DFT results

r2SCAN+rVV10 run on SF4 adsorbate on a hydroxylated monoclinic HfO2(-111) surface with terminal and bridging OH coverages of 2.3 and 2.3 per nm², respectively, coverage 0.76 per nm², intact (remark: partly dissociated, with a bond stretched by over 18%; at best metastable, as a reacted form is lower in r2SCAN+rVV10) finished: length of the shortest adsorbate-to-surface F-Hf bond = 2.09 Å, length of the shortest adsorbate-to-surface S-O bond = 2.04 Å, largest change in S-F bond length on adsorption = 0.440 Å